DFT results

When the (110) beta-RbCuC2 surface (6.3 Å film) is calculated with hybrid DFT (HSE06), the ionization potential is 5.3 eV. We ran DFT (PBEsol) on the (001) Sr3Si2As4 surface (space group No. 15) (6.2 Å film) (remark: doubtful: this method may have relaxed the cell to another structure than the given one) and found that its ionization potential is 4.3 eV. We ran hybrid DFT (HSE06) on the (11-20) WTiSiC3 surface (space group No. 156) (4.7 Å film) and found that its ionization potential is 4.5 eV. When the (11-20) BaCeN2 surface (space group No. 194) (5.5 Å film) is calculated with HISS, the ionization potential is 2.3 eV. We ran HISS on a tin-for-lead substitution (Sn_Pb) in a sheet of PbI2 (1 in 12) and found that its ionization potential is 6.8 eV. We ran HISS on a slab model of the (11-20) surface of ordered Mg0.25Zn0.75Te (about 11 Å thick) and found that its ionization potential is 6.2 eV. We ran DFT (PBEsol) on the (110) surface of Hg2STe (space group I-42d) (4.4 Å film) and found that its ionization potential is 5.2 eV. When the (100) surface of Rb2PdH4 (space group P42/mnm) (14.5 Å film) is calculated with DFT (r2SCAN), the ionization potential is 4.5 eV. When the (100) Zn3SSeTe surface (space group No. 44) (8.1 Å film) is calculated with DFT (PBEsol), the ionization potential is 5.3 eV. When an isolated sheet of WTe2 (space group No. 187) (3 layers) is calculated with LDA+SOC (remark: doubtful), the ionization potential is 4.7 eV. When the (110) surface of InAlP2 (space group I-42d) (6.0 Å film) is calculated with DFT (r2SCAN), the ionization potential is 5.7 eV. We ran DFT (PBEsol) on the (11-20) ordered BaS0.25Se0.75 surface (space group No. 166) (9.2 Å film) and found that its ionization potential is 3.9 eV. We ran HISS on the (10-10) surface of Cs3F2Cl (space group P-3m1) (15.2 Å film) and found that its ionization potential is 6.9 eV. We ran hybrid DFT (HSE06) on the (110) PbSnSTe surface (space group No. 11) (11.0 Å film) and found that its ionization potential is 4.7 eV. We ran DFT (PBEsol) on the (001) SrTeO4 surface (space group No. 15) (8.2 Å film) and found that its ionization potential is 5.7 eV. Experiment gives Se (phase not stated) an ionisation energy of 6 eV (photoemission threshold). We ran r2SCAN+D3(BJ)-ATM on the (111) Se surface (space group No. 221) (9.7 Å film) and found that its ionization potential is 6.1 eV. When the (100) SrSnS2 surface (space group No. 11) (8.4 Å film) is calculated with DFT (r2SCAN), the ionization potential is 4.6 eV. When the (010) CsZnInP2 surface (space group No. 12) (8.3 Å film) is calculated with DFT (PBEsol), the ionization potential is 3.8 eV. We ran HISS on the (010) surface of Sc2S3 (space group Fddd) (7.7 Å film) and found that its ionization potential is 6.4 eV. We ran HISS+SOC on the (11-20) LiAuC2 surface (space group No. 187) (5.6 Å film) and found that its ionization potential is 6.7 eV. When the (001) surface of KNaRu2O6 (space group C2/c) (13.7 Å film) is calculated with BEEF-vdW (remark: not the ground state), the ionization potential is 4.9 eV. When the (010) ordered Cd0.8Zn0.2Se0.4Te0.6 surface (space group No. 44) (6.6 Å film) is calculated with BEEF-vdW, the ionization potential is 5.5 eV. When the (110) TlCu3S2 surface (space group No. 12) (10.9 Å film) is calculated with DFT (r2SCAN), the ionization potential is 4.6 eV. We ran TASK on the (010) CaAgSb surface (space group No. 62) (9.1 Å film) and found that its ionization potential is 3.4 eV.